Calculated properties

crystal	case	theory	quadrupole coupling eQVzz/h of ⁶⁷Zn [MHz]	net spin on the atom (in its Voronoi cell) [electrons]
zincite (ZnO)	lithium dopant on a zinc site paired with a lithium dopant on a zinc site (Li_Zn–Li_Zn), charge -1, spin 1/2, about C1 symmetry, nucleus: Zn with 4 O at 1.94 to 1.99 Å, 1.99 Å from the atom with the most spin	r2SCAN on HSE06 geometries	6.49	0.017
w-AlN	zinc dopant on an aluminum site paired with an yttrium dopant on an aluminum site (Zn_Al–Y_Al), charge +1, spin 1, about C1 symmetry, nucleus: Zn with 4 N at 1.93 to 2.19 Å, part of the defect, 1.96 Å from the atom with the most spin	r2SCAN on HSE06 geometries	36.6	0.086